Computed values

Task: estimate the r²SCAN result for Mg$_5$Au$_6$ in Immm, #71.
Answer: imaginary dielectric function ε$_2$ (interband only) at 3 eV 3.4 and imaginary dielectric function ε$_2$ (interband only) at 5 eV 2.7